## AgCu2AsTe4 in I-42m
DFT-r2SCAN results
energy of formation: -0.06 eV per atom

## tetragonal As3HfSc2 in I4/mmm
DFT-PBEsol results
energy of formation: -1.30 eV per atom

## orthorhombic F2I2Ru in Cmmm
DFT-r2SCAN results
remark: doubtful: it includes the strain energy of another functional's geometry
energy of formation: -1.16 eV per atom

## orthorhombic CdHg3MgSe5 in C222_1
MACE-MPA-0 (machine-learned potential) results
energy of formation: -0.50 eV per atom

## trigonal In2Mg2Se3Te2 in P-3m1
DFT (LDA) results
remark: doubtful: it includes the strain energy of another functional's geometry
energy of formation: -0.73 eV per atom

## orthorhombic Ir2Ti in Cmcm
DFT-r2SCAN results
energy of formation: -0.63 eV per atom

## monoclinic Ge5S2Se2Te in C2/m
DFT-r2SCAN results
energy of formation: -0.09 eV per atom

## orthorhombic AgHLa2O3 in Immm
DFT-HSE06 results
remark: doubtful: it includes the strain energy of another functional's geometry
energy of formation: -2.05 eV per atom

## monoclinic Cd2HgMg2S4Se in C2, C2 chemical order, 61% hetero-pairs
DFT-r2SCAN results
energy of formation: -0.90 eV per atom

## tetragonal FeW4 in I4/m
MACE-MPA-0 (machine-learned potential) results
energy of formation: 0.12 eV per atom

## LiHg2TlS4 in I-42m
DFT-HSE06 results
energy of formation: -0.46 eV per atom

## monoclinic Cd6SSe4Te in C2/m
optPBE-vdW results
remark: doubtful: it includes the strain energy of another functional's geometry
energy of formation: -0.47 eV per atom